MgAl₂GeO₆ (R3), compare: mixture | BEEF-vdW against the same mixture relaxed again | formation energy from competing phases (BEEF-vdW) 55 meV atom⁻¹
CuHgTeI (Pmma), compare: mixture | BEEF-vdW against the same mixture relaxed again (remark: relaxed again to a c axis 7% longer than its try's) | formation energy from competing phases (BEEF-vdW) -5 meV atom⁻¹
W₄CoIr₃ (Pmm2), compare: mixture | BEEF-vdW against the same mixture relaxed again | formation energy from competing phases (BEEF-vdW) 38 meV atom⁻¹
Fe2TiAl (Fm-3m), compare: mixture | BEEF-vdW against the same mixture relaxed again | formation energy from competing phases (BEEF-vdW) -81 meV atom⁻¹
Pt₈Be (I4/mmm), compare: mixture | BEEF-vdW against the same mixture | formation energy from competing phases (BEEF-vdW) 68 meV atom⁻¹
Ca₂NiAu (Amm2), compare: mixture | BEEF-vdW against the same mixture relaxed again | formation energy from competing phases (BEEF-vdW) 50 meV atom⁻¹
AuInO₂ (R3̄m), compare: mixture | BEEF-vdW against the same mixture relaxed again | formation energy from competing phases (BEEF-vdW) -2 meV atom⁻¹